Calculated properties

Within r²SCAN, Sr2Ir4ZnSn3 (P-4m2) is found to have a DOS at E_F with SOC of 0.40 per eV per atom.

La2Au6Al3 (R-3c) was studied in r²SCAN, where its DOS at E_F with SOC equals 0.49 per eV per atom.

Pu2BrF4 (R-3m) was studied in r²SCAN, where its DOS at E_F with SOC equals 1.26 per eV per atom.

Nb3V3Sb2 (R32) was studied in r²SCAN, where its DOS at E_F with SOC equals 0.42 per eV per atom.

Ca2AuGe (P21/m) was studied in r²SCAN, where its DOS at E_F with SOC equals 0.46 per eV per atom.

Au5Ge2Sb2 (C2/m) was studied in r²SCAN, where its DOS at E_F with SOC equals 0.41 per eV per atom.

Within r²SCAN, Nb11W5 (Pm-3m) is found to have a DOS at E_F with SOC of 1.00 per eV per atom and an E_coh (SOC) of 6.75 eV per atom.

LaUBe26 (F432) was studied in r²SCAN, where its DOS at E_F with SOC equals 0.23 per eV per atom.